Calculated properties

crystal; symmetry; theory; result
ThAg₂K₂Te₄; C2/m; r2SCAN+rVV10; "hole effective mass along [010] 0.25 m₀; m*_h,a 1.6 m₀; out-of-plane hole effective mass (⊥ ab) 5.9 m₀"
C₁₄H₁₇N₃O₂; P-1; r2SCAN+rVV10; "hole effective mass m_h* at 2° from [001] 3.5 m₀; hole mass 11° off [1−10] 18 m₀"